compound, symmetry, system, theory, remark, ionization potential [eV]
Cd2 S2 Te1 Zn1(010), #44, 8.4 Å film, SG4, -, 5.0
Pb6 S1 Te5(101̄0), #164, 11.7 Å film, DFT (LDA), -, 4.6
I1 Li2 O6 Y1(112̄0), #148, 5.1 Å film, SG4, -, 6.0
Rb2LiCrBr6, P-3m1, "(10-10) surface, 6.3 Å film", DFT (r2SCAN), -, 6.0
Al1 O3 V1(100), #11, 14.7 Å film, PBEsol+U, not the ground state, 5.6
Ca1 I6 Sr2, -, "neutral point defect Vac_{Sr} in a sheet, 45-atom cell", DFT (LDA), -, 6.5
Br6 Fr2 Pd1(111), #225, 18.6 Å film, hybrid DFT (HSE06), -, 6.8
Ag1 Cu1 S1(100), #62, 15.9 Å film, TASK, -, 2.7